DFT results

Cl2 K1 (010) surface (space group #12), 6.5 Å film
functional: TPSS
theoretical band-gap energy: 2.7 eV

Ba2 P1 (space group #227)
functional: r2SCAN
theoretical band-gap energy: 0.0 eV

Mo1 S3 Se1 W1 (space group #12), sheet, 3 layers
functional: HSE06+D3(BJ)
theoretical band-gap energy: 1.5 eV

Ge1 S1 Se1 (space group #25), sheet, 1 layer
functional: MS1
theoretical band-gap energy: 1.0 eV

Mo1 S6 W1 Zr1 (space group #8), sheet, 1 layer
functional: r2SCAN+rVV10
theoretical band-gap energy: 0.4 eV

Ga2PSb (space group Cm), (010) surface, 4.1 Å film
functional: GW (G0W0@PBE)
theoretical band-gap energy: 2.6 eV

C4 Ti2 V1 W1 (11-20) surface (space group #160), 4.5 Å film
functional: r2SCAN
theoretical band-gap energy: 0.0 eV

In1 Rh3 (100) surface (space group #59), 9.0 Å film
functional: r2SCAN+D3(BJ)
theoretical band-gap energy: 0.0 eV